According to r2SCAN+rVV10, perovskite SrTiO3 with 1 Ta for Ti and 1 N for O in 4 formula units (lowest arrangement found, stress-free, space group P4) (remark: not checked against measurements) has a relative contribution of O orbitals to the VB edge of 0.51, a relative contribution of N orbitals to the VB edge of 0.38, a CBM Ti fraction of 0.81 and a CBM Ta fraction of 0.13.
According to detailed balance with unit sticking on r2SCAN+rVV10//rev-vdW-DF2, (CH₃)₂NNH₂_ads on molybdenum (110) (remark: the same calculation in rev-vdW-DF2 missed its lab check on binding energies) has a base-10 logarithm of the desorption rate constant in s⁻¹ at 200 °C of -2.2, a base-10 logarithm of the desorption rate constant in s⁻¹ at 300 °C of 1.3 and a base-10 logarithm of the desorption rate constant in s⁻¹ at 400 °C of 3.7.